Computed values

At the PET-OMAD-S (machine-learned potential) level, aluminum at the cadmium position (AlCd) in alpha-cadmium diphosphide (1 out of 8) shows a substitution energy of -0.09 eV.